When an interstitial Mg atom in beta-Si₃N₄ (defect charge of +2) is calculated with DFT (r2SCAN) (remark: rough, as an atom is too loosely held to be harmonic), the radial force constant kr between Mg and each of its 6 nearest N neighbours is -0.7 eV/Å².